DFT results

According to PET-OMAD-S (machine-learned potential), TaW2CN2 (space group P-6m2) has an enthalpy of formation of -0.68 eV per atom.
At the DFT-PBEsol level, Cu2ScGaO4 (space group P-3m1) shows an enthalpy of formation of -1.87 eV per atom.
At the PET-OMat-S (machine-learned potential) level, BeZn2SSe2 (space group P3m1) shows an enthalpy of formation of -0.72 eV per atom.
At the DFT-PBE level, CdHgMg2Se4 (space group Pmm2) shows an enthalpy of formation of -0.83 eV per atom.